PtGeO₄ [C2/m], holes
functional: HSE06 + SOC
maximum PF/τ at room temperature: 21 ×10¹⁰ W/(m K² s)
maximum PF/τ at 600 K: 44 ×10¹⁰ W/(m K² s)
maximum PF/τ at 900 K: 51 ×10¹⁰ W/(m K² s)

SrSb₂F₁₂ [P1̄], electrons in the conduction band
functional: r²SCAN + SOC
maximum PF/τ at room temperature: 3.5 ×10¹⁰ W/(m K² s)
maximum PF/τ at 600 K: 9.6 ×10¹⁰ W/(m K² s)
maximum PF/τ at 900 K: 16 ×10¹⁰ W/(m K² s)

gallium vanadium oxide (GaV₃O₉) [C2/c], holes
functional: HSE06 + SOC
remark: The holes are so heavy that they may hop rather than move in bands, which the calculation assumes
maximum PF/τ at room temperature: 8.3 ×10¹⁰ W/(m K² s)
maximum PF/τ at 600 K: 9.2 ×10¹⁰ W/(m K² s)
maximum PF/τ at 900 K: 9.7 ×10¹⁰ W/(m K² s)

BiGaZrO5 [C2/c], holes
functional: r²SCAN + SOC
(PF/τ)_max (300 K, abs(S) ≥ 100 μV/K): 5.7 ×10¹⁰ W/(m K² s)